compound & space group & functional & result \\
\hline
NaLi$_2$Ag$_3$C$_6$ & No. 155 & HSE06 hybrid DFT & ω$_{max}$(Γ) of the simulation cell 2050 cm⁻¹; mixing enthalpy with respect to P$\bar{6}$m2 LiAgC$_2$ and P$\bar{6}$m2 NaAgC$_2$ 3.056 meV/atom \\
Cs$_2$KRbSe$_2$ & No. 115 & DFT (PBEsol) & ω$_{max}$(Γ) of the simulation cell 107.1 cm⁻¹ \\
BeHg$_3$Te$_2$S$_2$ & No. 35 & PET-OMat-S (machine-learned potential) & ω$_{max}$(Γ) of the simulation cell 537.2 cm⁻¹ \\
Rb$_2$PdH$_4$ & No. 136 & DFT (PBEsol) & ω$_{max}$(Γ) of the simulation cell 1872 cm⁻¹ \\
MgHgTeSe & No. 8 & r2SCAN meta-GGA & ω$_{max}$(Γ) of the simulation cell 278.5 cm⁻¹; mixing enthalpy with respect to Cm MgHgSe$_2$ and Cm MgHgTe$_2$ -8.997 meV/atom \\
IrAsSe & No. 198 & r2SCAN meta-GGA & ω$_{max}$(Γ) of the simulation cell 279.2 cm⁻¹ \\
CsTlInNbTe$_4$ & No. 23 & PET-OMat-S+D3(BJ) (machine-learned potential) & ω$_{max}$(Γ) of the simulation cell 266.3 cm⁻¹ \\
ordered Mg$_{1.25}$Cd$_{0.75}$C & No. 215 & MACE-MPA-0 (machine-learned potential) & ω$_{max}$(Γ) of the simulation cell 375.3 cm⁻¹ \\